Simulation summary

rev-vdW-DF2//r2SCAN+rVV10 gives the reaction PH2C(CH3)3(g) → PHC(CH3)3* + H* (dissociative adsorption) at neighbouring atoms of two dimers in one row (bare Si and bare Si) on otherwise H-passivated Si(001)-2×1 surface (2.36 nm² cell) (remark: not checked against measurements) an adsorption energy before reaction (negative if bound) of -1.58 eV and a reaction energy (from the separated reactants to the product) of -2.67 eV.
r2SCAN gives a Ga atom (bonded to 6 O at 1.88 to 2.16 Å) in amorphous In-Ga-Zn oxide (In:Ga:Zn = 2:2:1) (defect-free, quenched sample 5) (remark: such values missed their lab check; a learned potential made the glass) a quadrupole coupling C_Q of ⁷¹Ga of -24.7 MHz and a field-gradient asymmetry η of 0.78.
RPBE + defect scattering theory predicts that As on Al's site in Al (Fm-3m) has a residual resistivity in the dilute limit of 1.77 μΩ cm per at.%.
r2SCAN+rVV10 gives HfCl4 adsorbed on a full inhibitor layer of acetylacetone (enol) (bound by Hacac → C5H7O2* + ½ H2; 2.7 per nm²), less one molecule per cell, on clean Co(0001) (1.47 nm² cell) a shortest distance from the molecule's Hf to the surface's Co of 2.78 Å, a shortest distance from the molecule's Hf to an inhibitor's O of 1.98 Å, a height of the precursor's Hf above the undisturbed layer's top heavy atom of -0.6 Å and a net Bader charge of the adsorbed molecule of -0.30 e.
PBEsol predicts that ScAu4 (I4/m) (r2SCAN structure) has a ballistic conductance per area (across the (001) plane) of 0.416 ×10¹⁵ S/m², a ballistic conductance per area (across the (100) plane) of 0.428 ×10¹⁵ S/m², a ballistic conductance per area (across the (110) plane) of 0.439 ×10¹⁵ S/m², a ballistic conductance per area (across the (101) plane) of 0.443 ×10¹⁵ S/m² and a ballistic conductance per area (across the (111) plane) of 0.452 ×10¹⁵ S/m².
transition-state theory on rev-vdW-DF2//r2SCAN+rVV10 gives H2O adsorbed on a full inhibitor layer of benzaldehyde (bound by benzaldehyde → C7H5O* + ½ H2; 2.5 per nm²) on bare Ru(0001) (1.57 nm² cell, gas at 10 Pa) (remark: r2SCAN+rVV10 missed its lab check on layers' densities and losses; includes a rearrangement of the surface) a log10 of the equilibrium fractional coverage by the intact molecule, ignoring reactions (250 °C) of -8.0.
LAK on r2SCAN geometries predicts that a Ga atom (bonded to 5 O at 1.88 to 2.09 Å) in amorphous InGaZnO4 of low density (5.24 g/cm³) (defect-free, quenched sample 1) (remark: such values missed their lab check; a learned potential made the glass; the sign means little, as η is near 1) has a quadrupole coupling C_Q of ⁷¹Ga of 26.2 MHz.
CCSD(T)//ωB97X-D3(BJ) predicts that the gas-phase dissociative ionization e⁻ + MoCpF → MoF + Cp⁺ + 2 e⁻ (remark: not checked against measurements; a large triples correction) has a thermochemical threshold energy at 0 K of 12.57 eV.
rev-vdW-DF2 predicts that the reaction Mo(N(CH3)2)* → Mo* + N(CH3)2* on Mo/N-terminated β-Mo2N(001) (remark: this method puts whole depositions too far uphill) has a reaction energy (each species adsorbed separately) of 0.54 eV.
transition-state theory on rev-vdW-DF2//r2SCAN+rVV10 gives the reaction Ru(PhEt)(Et-chd) → RuC8H12(H)* + C8H10* (addition of the surface's N-H to its Et-chd ligand and its Ru, with what it took from the surface in brackets, in which further bonds part too; Ru(PhEt)(Et-chd) = (1-ethyl-1,4-cyclohexadiene)(ethylbenzene)ruthenium) on β-Si3N4(0001) with 6.0 OH and 6.0 NH per nm² (1.50 nm² cell, gas at 10 Pa) (remark: this method missed its lab check on sticking probabilities; a higher saddle may lie on the way; a lower path may exist; a spin crossing wasn't calculated; the slab has a lower form; with estimated vibrations) a log10 of the rate constant of the reaction from the adsorbed state in s⁻¹ (250 °C) of -13.5.
PBEsol + defect scattering theory predicts that off-center substitutional F at the Si site in orthorhombic ZrSi₂ (Cmcm, no. 63) (the 4c Si site whose nearest neighbor is Si at 2.60 Å) (remark: not checked against measurements) has a residual resistivity in the dilute limit (averaged over directions) of 34.5 μΩ cm per at.%.
r2SCAN on r2SCAN+rVV10 geometries gives an O atom (bonded to N, and to Al of the surface) of intact adsorbed Co(CO)3(NO) on clean NiAl(110) surface (coverage 1.08 per nm²) a Bader charge of O (ground state) of -0.88 e, a Bader charge of O (with the core hole, counting its charge) of -0.57 e and an adsorbate's gain of Bader electrons with the core hole (which overstates the charge transfer) of 0.71.
LAK on r2SCAN geometries gives an O atom (bonded to 1 In, 1 Ga and 1 Zn; 3.74 Å from the defect) at interstitial H (charge -1; as H on metal; nearest metals Zn at 1.6 Å, Zn at 1.7 Å, Ga at 2.3 Å, Zn at 2.8 Å and In at 3.1 Å) in amorphous 1:3:6 indium-gallium-zinc oxide (remark: such values missed their lab check; a learned potential made the glass; usually not the lowest form at this charge) a quadrupole coupling C_Q of ¹⁷O of 5.03 MHz.
r2SCAN gives a silicon antisite on the carbon site in 3C-SiC (in its lowest form at each charge) (remark: not checked against measurements) a transition level above valence band (+1/0) of 0.10 eV, a pressure coefficient of the transition level's height above the valence band (+1/0) of 5 meV/GPa and a pressure coefficient of the transition level's depth below the conduction band (+1/0) of -8 meV/GPa.
optB86b-vdW on r2SCAN geometries gives solute Cu atoms in hexagonal MoP (P6̄m2, no. 187) (rich limits set by the pure elements or spontaneous vacancies, ignoring other compounds) (remark: the same calculation in r2SCAN missed its lab check; this route is in doubt) an equilibrium activation energy of diffusion by Mo vacancies, from its most stable site (Mo-rich) of 7.04 eV and an equilibrium activation energy of diffusion by Mo vacancies, from its most stable site (P-rich) of 4.47 eV.
one-shot HSE06 on r2SCAN+rVV10 orbitals and geometries predicts that a freestanding (101)-oriented tetragonal Hf₀.₅Zr₀.₅O₂ (P42/nmc) thin film with a thickness of 5 cation layers (indexed on a 3.6 × 3.6 × 5.2 Å cell, Hf and Zr in alternate planes, with 4 HF taken up on each face per 45 Å² cell) (remark: not checked against measurements) has an energy of the crystal that it was cut from relative to the bulk monoclinic (P21/c) phase of 125.9 meV per cation.